Formula, Case, Theory, Remark, Activation energy for reaction out of the adsorbed state from the Arrhenius equation at 250 °C [eV], log10(k/s⁻¹) from the adsorbed state at 250 °C, log10 of the rate constant of the reverse reaction in s⁻¹ at 250 °C, Decadic logarithm of the reaction probability per incident molecule at 250 °C
amorphous SiO2 with 4.1 OH per nm², "reaction O-H* + HfI4 → O-HfI3* + HI at a full inhibitor layer of (dimethylamino)trimethylsilane (bound by SiMe3(NMe2) + H* → SiC3H9* + C2H7N; 2.8 per nm²), 1.45 nm² cell, gas at 10 Pa", transition-state theory on optB88-vdW//r2SCAN+rVV10, not checked against measurements; an unconfirmed saddle; one patch of a glass that a learned potential made; the slab has a lower form; with estimated vibrations, 1.95, -5.8, 8.9, -18.6